Formula; Case; Functional; Interatomic distance across the newly formed Ru–O bond in the relaxed product [angstrom]
O-terminated TiN(111) with 1 ML O on the sites of the next N layer and H on 1/3 of the O atoms; reaction Ru(dmbd)(CO)3 → Ru(dmbd)(CO)2* + CO (Ru(dmbd)(CO)3 = tricarbonyl(2,3-dimethylbutadiene)ruthenium), lateral cell area: 0.93 nm²; r2SCAN+rVV10; 2.33